| compound | symmetry | system | method | remark | result |
|---|---|---|---|---|---|
| Pca2₁ ZrO$_{2}$ with La on 3.12% and Nb on 3.12% of the cation sites | - | unstressed, disorder represented by a single Zr$_{30}$LaNbO$_{64}$ quasirandom cell | LDA | not checked against measurements | lattice constant a 5.224 Å; lattice constant b 5.033 Å; lattice constant c 5.047 Å |
| the gas-phase dissociation Co(SiH3)(CO)2 → Co(SiH3)(CO) + CO | - | - | ωB97M-V//ωB97X-D3(BJ) | not checked against measurements; a ground state's spin is unsure | bond dissociation energy at 0 K 0.77 eV |
| RuAl | Pm-3m | He trapped at a vacancy of Al, He next to 7 Al and 7 Ru, one Ru atom moved from its own site to a site of Al, including the vacancy's formation, He taken from He gas, removed Al referred to the pure element | RPBE on rescaled r²SCAN geometries | not checked against measurements | solution energy (without zero-point energy) 5.26 eV; solution energy (with zero-point energy from r2SCAN) 5.34 eV |
| symmetric Σ59 [11-2] (7-13) tilt grain boundary of fcc-Al | - | - | RPBE | not checked against measurements | work of separation 1.38 J/m² |
| N on O's site in amorphous In-Ga-Zn oxide (In:Ga:Zn = 1:1:4) | - | at an O site originally bonded to Zn at 1.87 Å, Zn at 1.92 Å, Zn at 1.93 Å, In at 2.24 Å | DD-PBE0 | a learned potential made the glass; not checked against measurements, and a related check on crystals missed; one site in one model | reaction energy of filling the O vacancy (negative if favourable) (from ½N2, charge 0 when empty and -1 when filled, Fermi level at the conduction band minimum) 0.71 eV; reaction energy of filling the O vacancy (negative if favourable) (from ½N2, charge +2 when empty and -1 when filled, Fermi level at the conduction band minimum) -1.04 eV |
| amorphous HfO$_{2}$ with 6.7 OH per 100 Å² of surface | - | reaction O-H* + Hf(NMe2)4 → O-Hf(NMe2)3* + HNMe2 (Hf(NMe2)4 = tetrakis(dimethylamido)hafnium) at a full inhibitor layer of aniline (bound by aniline + OH* → C6H6N* + H2O; 4.2 per nm²), supercell area 1.19 nm², p$_{gas}$ = 10 Pa | transition-state theory on HSE06-D3(BJ)//r²SCAN+rVV10 | not checked against measurements; a surface atom is drawn up, over an unknown barrier; an unconfirmed saddle; one patch of a glass that a learned potential made; with estimated vibrations | log10 of the rate constant of the reaction from the adsorbed state in s⁻¹ (250 °C) -15.6 |
| clean (100)-oriented TiN surface | - | MoF6 adsorbed on a full inhibitor layer of ethanol (bound by EtOH → C2H5O* + ½ H2; 6.7 per nm²), A = 1.78 nm² per cell | rev-vdW-DF2//r²SCAN+rVV10 | not checked against measurements; it binds more strongly between the inhibitors; its electronic state is in doubt; the adsorbed precursor is ionized, so this holds only at about one per cell | molecular adsorption energy (negative if bound) -1.27 eV |
| wurtzite gallium mononitride | P6$_{3}$mc, hexagonal | gallium vacancy defect (v$_\text{Ga}$), net spin moment: 3 μB for charge 0, 2 μB for charge -1 | HSE | the spin is unsure | mass-weighted displacement ΔQ between the charge states (0/-1) 1.74 amu^½ Å; largest displacement of an atom between the charge states (0/-1) 0.08 Å |
| 3C-carborundum | F-43m, cubic | magnesium substituting for silicon (Mg$_\text{Si}$), lowest-energy configuration for each charge state | r²SCAN | not checked against measurements | lowest principal value of the elastic dipole (positive if it expands the crystal) (charge -1, Fermi level at the valence band top) 6.4 eV; middle principal value of the elastic dipole (positive if it expands the crystal) (charge -1, Fermi level at the valence band top) 13.0 eV; highest principal value of the elastic dipole (positive if it expands the crystal) (charge -1, Fermi level at the valence band top) 13.0 eV |
| the gas-phase dissociative electron attachment e⁻ + SbHBr2 → SbBr2 + H⁻ | - | - | PBE0-D3(BJ)//ωB97X-D3(BJ) | not checked against measurements | thermochemical threshold energy at 0 K 1.88 eV |
| interstitial O at an asymmetric Σ75 (3 -4 0)/(2 -11 10) GB in fcc Cu, 52.2° | - | site at rank 1 of 96 in descending stability according to a machine-learned interatomic potential, solute atoms per area 1.04 nm⁻² | r²SCAN + Landauer transport | this method missed its lab check on pure metals' clean boundaries; may depend on the cell's size | specific resistance added to the clean boundary's 0.084 fΩ m²; specific resistance 0.280 fΩ m²; mean electron reflection probability 24.6 %; Landauer conductance per area 0.8805 ×10¹⁵ S/m² |
| reaction Cu(CH3N(CH3)CH2C(CH3)O)(dmap)* → Cu(dmap)* + CH3N(CH3)CH2C(CH3)O* on Al-terminated θ-CuAl2(001) | - | dmap: 1-dimethylamino-2-propoxide | optB88-vdW//rev-vdW-DF2 | the same calculation in rev-vdW-DF2 missed its lab check; a bond is so stretched that an adsorbate may be little more than its pieces; an earlier saddle may be higher | activation barrier from the adsorbed reactant 0.51 eV |